1. calcium zinc nitride Ca2ZnN2 (I4/mmm), neutral missing N atom: r²SCAN+rVV10 change of the net moment by a vacancy 0.00 μB
2. mercury zinc tin phosphide HgZnSn2P4 (I-4): r²SCAN+rVV10 density 5.50 g/cm³, energy above competing phases 25 meV/atom, cohesive energy 3.07 eV/atom
3. Cu2SiSe3 (P21/c): r²SCAN+rVV10 volume 20.3 Å³/atom
4. lanthanum copper oxide La15CuO24 (I4/m), (111)-oriented surface: r²SCAN surface energy 0.84 J/m2
5. C40 Sn2Hf(11-21) surface: r²SCAN surface energy 1.11 J/m2
6. SnZn2SiN4 (Pmn21): the study of doping limits (r²SCAN, against HSE06's band edges) p-type doping limit above the valence-band top 0.79 eV, n-type doping limit below the conduction-band bottom 0.18 eV
7. neodymium oxide Nd2O3 (Ia-3), (110)-oriented surface: r²SCAN (remark: on (110), C next to Nd, H to O) energy of CH4's fragments side by side in r2SCAN -0.67 eV
8. Ti2CoAl3 (P-4m2): r²SCAN volume 14.8 Å³/atom
9. W2As3S4 (P312): r²SCAN+rVV10 density 6.07 g/cm³, energy above competing phases 23 meV/atom, cohesive energy 4.84 eV/atom
10. HfCr2InK2Se8(001) surface (C2/m), slab: large: r²SCAN adsorption energy of O by r2SCAN 1.54 eV, adsorption energy of H2O by r2SCAN -0.73 eV, adsorption energy of O less that of H2O by r2SCAN 2.27 eV
11. Ni6Mo4Ge2C (Pm), no spin: r²SCAN volume 12.1 Å³/atom
12. lanthanum bismuth tungsten oxide LaBi15W8O48 (P1): r²SCAN+rVV10 density 9.48 g/cm³, energy above competing phases 2 meV/atom, cohesive energy 5.41 eV/atom